Calculated properties

| formula | space group | method | result |
|---|---|---|---|
| monoclinic C₁₆H₆O₈Zn₂ | C2/c, no. 15 | HSE06 | calculated least direct gap 4.00 eV; calculated band gap with spin-orbit coupling 3.97 eV |
| orthorhombic CsK₅O₂I₂ | Cmmm, no. 65 | HSE06 | calculated least direct gap 2.05 eV; calculated band gap with spin-orbit coupling 2.05 eV; calculated least direct gap with spin-orbit coupling 2.05 eV |
| monoclinic lithium metaplumbate | C2/c, no. 15 | HSE06 | calculated least direct gap 3.03 eV; calculated band gap with spin-orbit coupling 3.00 eV; calculated least direct gap with spin-orbit coupling 3.03 eV |
| monoclinic intermetallic CaMgSn | P2₁/m, no. 11 | HSE06 | calculated least direct gap 0.27 eV; calculated band gap with spin-orbit coupling 0.13 eV; calculated least direct gap with spin-orbit coupling 0.13 eV |